First-principles data

At the DFT-PBEsol level, the vanadium ruthenium hafnium nitride VRu₂HfN₄ (space group P3m1) shows a density of states within about 0.2 eV of the Fermi level of 0.548 states/eV per atom. According to BEEF-vdW, Ga₂CuIr₂FeTi₂ (space group P4̄m2) ((001) in-plane biaxial strain of -1%) has a density of states within about 0.2 eV of the Fermi level of 0.477 states/eV per atom, a spin polarisation near the Fermi level of 19.07 %, a largest spin moment on one atom of 1.481 μB, an energy relative to the unstrained cell of 2.302 meV/atom and a mean in-plane stress, positive in tension of -2.346 GPa. According to hybrid DFT (HSE06), the Hf-Pd-Ag compound HfPdAg (space group I4mm) (-0.5% [110] uniaxial strain) has a density of states within about 0.2 eV of the Fermi level of 0.257 states/eV per atom and a mean Fermi velocity of 7.274 10⁵ m/s. According to WC, GaMnSbS (space group R3m) (remark: not the ground state) has a density of states within about 0.2 eV of the Fermi level of 0.105 states/eV per atom, a spin polarisation near the Fermi level of -59.76 % and a largest spin moment on one atom of 4.537 μB.